{"formula": "MoP(0001) on a V2AlC(0001) substrate", "xc": "r²SCAN+rVV10", "interface separation energy [J m-2]": 5.68, "shortest interatomic distance across the interface [Å]": 2.41, "Φ(MoP) − Φ(V2AlC) [eV]": -0.69}
{"formula": "ScPd3(111) on a TeO3(0001) substrate", "xc": "r²SCAN+rVV10", "remark": "this method failed a lab check: work of separation", "interface separation energy [J m-2]": 4.03}
{"formula": "Sc2S3(001) covered by tetragonal ZrO2(100)", "xc": "r²SCAN+rVV10 with HSE06 band edges", "ΔE_v (ZrO2 relative to Sc2S3) [eV]": -1.88, "ΔE_c (ZrO2 relative to Sc2S3) [eV]": 1.88}
{"formula": "Al on AlP(001)", "xc": "r²SCAN", "interface energy per unit area [J m-2]": 1.08}
{"formula": "MgCO3(10−14)/Ni(111) interface", "xc": "r²SCAN+rVV10 with HSE06 band edges", "Schottky barrier to the conduction band [eV]": 2.79}
{"formula": "MgPd(110) on a GaGeTe(0001) substrate", "xc": "r²SCAN+rVV10", "remark": "this method failed a lab check: work of separation", "interface separation energy [J m-2]": 0.67}
{"formula": "P42/mnm GeO2(110) on Ima2 Ba2In2O5(100)", "xc": "r²SCAN+rVV10", "shortest interatomic distance across the interface [Å]": 1.79}
{"formula": "WSi2/SiGe(001) interface", "xc": "r²SCAN with HSE06 band edges", "Schottky barrier to the conduction band [eV]": 0.67, "Schottky barrier to the valence band [eV]": 0.36}